Simulation summary

trigonal La2O3(0001)/cubic ZnS(111)A junction by r2SCAN+rVV10 → W_sep 0.94 J/m^2, minimum atom–atom distance between film and substrate 1.99 Å, dipole potential step across the interface -1.51 eV
interface of PbZrO3 with BaSnxTi1−xO3 (x = 0.25), coherently strained to (001)-oriented PbZrO3 by a dielectric-dependent hybrid with spin–orbit coupling (remark: this method failed a lab check: barrier for electrons) → conduction band offset (BaSn0.25Ti0.75O3 relative to PbZrO3) -0.797 eV
ZrSiS–single-layer arsenene interface by r2SCAN+rVV10 → unrelaxed W_sep 0.262 J/m^2, interfacial separation d_int 3.337 Å, WF of the contact 4.815 eV, ΔE_vac on adding the sheet 0.026 eV
ZnSiO3(110)/AlP(110) junction by r2SCAN+rVV10 → W_sep 1.01 J/m^2, minimum atom–atom distance between film and substrate 1.65 Å, dipole potential step across the interface 0.48 eV
Cu(111)–single-layer MoSi2N4 interface by r2SCAN+rVV10 with HSE06 band edges (remark: this method failed a lab check: a barrier's change between two contacts, against spectra) → barrier height Φ_Bn 0.616 eV, barrier height Φ_Bp 1.761 eV
PdSn3 on AlP(001) by r2SCAN with HSE06 band edges (remark: this method failed its lab check) → barrier height Φ_Bn 0.58 eV, barrier height Φ_Bp 1.67 eV
Mg(OH)2(0001)/RuO2(101) junction by r2SCAN+rVV10 (remark: an idealized interface; this method failed its lab check) → clamped-ion interfacial 1/C 3.6 m²/F, ΔEOT in the optical (ion-clamped) limit 1.2 Å
Sn(110)/Cu3Sn(021) junction by r2SCAN+rVV10 → W_sep 1.48 J/m^2, minimum atom–atom distance between film and substrate 2.58 Å, contact potential 0.03 eV
In–Ge(111) interface by r2SCAN → specific interfacial energy 0.30 J/m^2
Al0.8La0.2O1.09N0.27/4H-SiC interface by r2SCAN with hybrid band edges (remark: a learned potential made the glass) → hole barrier height 1.295 eV
Lu3Si5 on Si(110), with segregated Au by r2SCAN with HSE06 band edges (remark: this method failed its lab check) → barrier height Φ_Bn 0.44 eV, barrier height Φ_Bp 0.68 eV
interface of NaTaO3 with K0.5Na0.5Ta0.5Sb0.5O3, coherently strained to (001)-oriented SrTiO3 by a dielectric-dependent hybrid with spin–orbit coupling (remark: this method failed a lab check: barrier for electrons) → conduction band offset (K0.5Na0.5Ta0.5Sb0.5O3 relative to NaTaO3) 0.743 eV